First-principles data

* Fe2Ni3Cu in P4/mmm: EAM (force field) (remark: without LO-TO splitting) highest phonon wavenumber at q = 0 (without LO–TO splitting) 300 cm⁻¹